{"formula": "a free-standing (110) film of 4 cation layers cut from tetragonal (P42/nmc) HfO2", "case": "indexed on a 3.6 × 3.6 × 5.2 Å cell, with 2 × (O replaced by 2 F) on each face per 26 Å² cell", "xc": "r2SCAN+rVV10", "remark": "not checked against measurements; the film left that phase as it relaxed, and what it became depends on the search", "separation of cation layers 1 and 2 (layer 1 outermost, mean of the two faces) [Å]": 2.821, "separation of cation layers 2 and 3 (layer 1 outermost, mean of the two faces) [Å]": 2.317}